Q: What does r2SCAN + transition-state theory with a kT/h prefactor give for an O vacancy near the interface of amorphous Al2O3 on amorphous SiO2 (1.2 Å into the amorphous Al2O3 from interface 2, total charge +1, reaction: H in the O vacancy → the vacancy + H on a nearby anion) (remark: one path at one site in one model; may include a change elsewhere in the stack; more than one step, with one saddle converged; not checked against measurements)?
A: The log10 of the zero-point-corrected forward rate per second (at 125 °C) is -19.4, the log10 of the zero-point-corrected forward rate per second (at 400 °C) is -6.0, the log10 of the zero-point-corrected reverse rate per second (at 125 °C) is -0.3 and the log10 of the zero-point-corrected reverse rate per second (at 400 °C) is 5.3.

Q: What does HISS + transition-state theory with a kT/h prefactor give for an As dangling bond with one As, one Ga and one In back-bond near the Al₂O₃/As-terminated In₀.₅Ga₀.₅As(001) interface (1.3 Å into the In0.5Ga0.5As from interface 1, the upper As-terminated (001) face of In0.5Ga0.5As against Al2O3, total charge 0, reaction: As-H → bare As + H on a nearby anion) (remark: one path at one site in one model; not checked against measurements)?
A: The log10 of the zero-point-corrected forward rate per second (at 125 °C) is -14.1 and the log10 of the zero-point-corrected forward rate per second (at 400 °C) is -2.8.

Task: estimate the r2SCAN+rVV10 + transition-state theory with a kT/h prefactor result for an O vacancy near the interface of amorphous SiO2 on monolayer MoS2 (3.2 Å into the amorphous SiO2 from interface 1, total charge 0, reaction: Si-Si + H2O → Si-OH + H-Si) (remark: one path at one site in one model; an end point may not be fully relaxed; may include a change elsewhere in the stack; the reactants have a lower arrangement; not checked against measurements).
Answer: log10 of the zero-point-corrected forward rate per second (at 125 °C) 0.4 and log10 of the zero-point-corrected forward rate per second (at 400 °C) 5.8

Q: What does r2SCAN + transition-state theory with a kT/h prefactor give for a Si dangling bond (backed by three Si, a centre of the Pb family) near the interface of SiO2 on Si(001) (model 3) (0.9 Å into the Si from interface 1, total charge 0, reaction: Si-H + H2O → Si-OH + H2) (remark: one path at one site in one model; the reactants have a lower arrangement; not checked against measurements)?
A: The log10 of the zero-point-corrected forward rate per second (at 125 °C) is -1.1 and the log10 of the zero-point-corrected forward rate per second (at 400 °C) is 4.8.